Computed values

HSE predicts that a dangling bond of N3≡Ga• type near the SiO2 interface with both polar faces of Al0.25Ga0.75N (0.6 Å into the Al0.25Ga0.75N from interface 1, the metal face, (0001), of Al0.25Ga0.75N against SiO2, total charge 0, reaction: Ga• + HCl → Ga-Cl + H) (remark: one path at one site in one model; the released atom ends up bonded, not free; an end point may not be fully relaxed; may include a change elsewhere in the stack; the path dips below its start; not checked against measurements) has a ΔEIS vs. DB⁰ + HCl(g) of 0.63 eV.